Ta2NbVO10 in Pm, no. 6, uniaxial strain ε = +0.75% along [001]; SevenNet-l3i5 (machine-learned potential); energy relative to the unstrained cell: 0.458 meV/atom; uniaxial stress, positive in tension: 1.405 GPa
Ni3Ag3Sn2 in P4mm, +4.5% shear strain between [110] and [001]; MACE-MPA-0 (machine-learned potential); energy relative to the unstrained cell: 3.007 meV/atom; shear stress: 1.299 GPa
ordered Mg0.5Zn0.5O in P4/mmm, no. 123, biaxial ε_∥ = +1.5%, (001) plane; vdW-DF-cx; energy relative to the unstrained cell: 4.040 meV/atom; mean in-plane stress, positive in tension: 4.329 GPa
La3In4Cl in I4/mcm, no. 140, biaxial ε_∥ = -4.5%, (100) plane; PET-OMat-S (machine-learned potential); energy relative to the unstrained cell: 44.60 meV/atom; mean in-plane stress, positive in tension: -5.948 GPa
SiO2 in P6222, +1.5% uniaxial strain along [1-100]; BKS (force field); energy relative to the unstrained cell: 1.306 meV/atom; uniaxial stress, positive in tension: 2.053 GPa
Ga2AlAs3 in P3m1, -1.6% biaxial strain in the (10-10) plane; GFN1-xTB (tight binding); energy relative to the unstrained cell: 4.184 meV/atom; mean in-plane stress, positive in tension: -1.844 GPa
ordered InP0.6Sb0.4 in Cm, no. 8, biaxial ε_∥ = +2.4%, (001) plane; MACE-MPA-0 (machine-learned potential); energy relative to the unstrained cell: 7.637 meV/atom; mean in-plane stress, positive in tension: 1.666 GPa
MgCdPI in P3m1, no. 156, +1% (0001) biaxial strain, out-of-plane dimension fixed; PBE+D3(BJ); energy relative to the unstrained cell: 1.942 meV/atom; mean in-plane stress, positive in tension: 0.993 GPa
ordered Sn0.25Si0.75 in P-4m2, no. 115, +3% (001) biaxial strain, out-of-plane dimension fixed; DFT (PBE); energy relative to the unstrained cell: 20.26 meV/atom; mean in-plane stress, positive in tension: 4.257 GPa
beta-PbO2, uniaxial strain ε = -2% along [001]; PW91; energy relative to the unstrained cell: 2.825 meV/atom; uniaxial stress, positive in tension: -2.993 GPa
PtAu in R-3m, no. 166, biaxial ε_∥ = -0.8%, (0001) plane; PET-OMAD-S (machine-learned potential); energy relative to the unstrained cell: 1.904 meV/atom; mean in-plane stress, positive in tension: -2.483 GPa
ordered ZnS0.75Se0.25 in P3m1, no. 156, uniaxial strain ε = -2% along [11-20]; Stillinger-Weber (force field); energy relative to the unstrained cell: 2.028 meV/atom; uniaxial stress, positive in tension: -1.629 GPa
NiPt in R-3m, no. 166, uniaxially strained by +2.4% along [0001], zero transverse strain; MACE-MPA-0 (machine-learned potential); energy relative to the unstrained cell: 8.082 meV/atom; uniaxial stress, positive in tension: 7.587 GPa
ordered In0.5Ga0.5Se in P4/mmm, no. 123, biaxial ε_∥ = +4.5%, (001) plane; PET-OMAD-S (machine-learned potential); energy relative to the unstrained cell: 21.78 meV/atom; mean in-plane stress, positive in tension: 3.211 GPa
Si4GeCSn2 in Cm, no. 8, biaxial ε_∥ = +1.5%, (001) plane; MACE-MPA-0 (machine-learned potential); energy relative to the unstrained cell: 3.539 meV/atom; mean in-plane stress, positive in tension: 1.749 GPa
CoNiGeSi in P21, -1% biaxial strain in the (010) plane; SevenNet-0 (machine-learned potential); energy relative to the unstrained cell: 1.570 meV/atom; mean in-plane stress, positive in tension: -2.127 GPa